Computed values

Compound  System  Method  Remark  Activation barrier from the adsorbed state [eV]  Transition-state energy relative to the separated reactants [eV]
dehydrated amorphous SiO2 with 1.4 free OH groups per nm² and strained, exposed Si atoms  reaction AsH3 → AsH2* + H* (with the H going to the surface's O, opening one of the surface's Si-O bonds), 1.45 nm² cell  ωB97M-V//r²SCAN+rVV10  r2SCAN+rVV10 missed its lab check on barriers; one patch of a glass that a learned potential made; the slab has a lower form  1.23  0.87